LDA on r2SCAN+rVV10 geometries run on shorted Hf₀.₅Zr₀.₅O₂-based FeCAP (Pca21 phase, (111) orientation) with Pt(111) electrodes, 6 cation planes thick, ordered alloy, fcc Pt strained to fit the film, abrupt single-domain model, polarization counted from cubic fluorite, with 1/2 O removed and 1/2 N added for each outermost cation at its top interface, polarized toward the top interface (remark: not checked against measurements; an electrode reconstructed; an electrode reconstructed in the reference capacitor) finished: shift of the top interface's electron barrier from the stoichiometric interface's = -0.19 eV
PBEsol on r2SCAN+rVV10 geometries run on a shorted capacitor of polar (Pca21) ZrO2 (001) between Ti-ended TiN(111) electrodes, 8 cation planes thick, rock-salt TiN strained to fit the film, abrupt single-domain model, polarization counted from cubic fluorite, with 1/2 O removed and 1/2 N added for each outermost cation at its top interface, polarized away from the top interface (remark: not checked against measurements; a band edge is near the Fermi level in r2SCAN+rVV10, so carriers may spill into the film; electrons in the film probably pin an interface's barrier; a band edge is near the Fermi level in r2SCAN+rVV10, so carriers may spill into the film in the reference capacitor; electrons in the film probably pin an interface's barrier in the reference capacitor) finished: shift of the top interface's electron barrier from the stoichiometric interface's = 0.12 eV
r2SCAN+rVV10 run on ferroelectric orthorhombic (Pca2_1) Hf₀.₅Zr₀.₅O₂(001) sandwiched between RuAl(110) electrodes under short-circuit conditions, 8 cation planes thick, ordered alloy, CsCl-type RuAl strained to fit the film, abrupt single-domain model, polarization counted from cubic fluorite, with 1/2 O added and 1/2 H added for each outermost cation at its top interface, polarized away from the top interface (remark: not checked against measurements) finished: shift of the top interface's electron barrier from the stoichiometric interface's = -0.02 eV
RPBE on r2SCAN+rVV10 geometries run on wurtzite-phase Al₀.₆₇Sc₀.₃₃N(0001) layer between two molybdenum (110) contacts held at the same potential, 8 cation planes thick, ordered alloy with zigzag chains of the rarer cation, bcc Mo strained to fit the film, abrupt single-domain model, with 1/3 N added for each outermost cation at its top interface, polarized away from the top interface (remark: not checked against measurements; an electrode reconstructed) finished: shift of the top interface's electron barrier from the stoichiometric interface's = 0.11 eV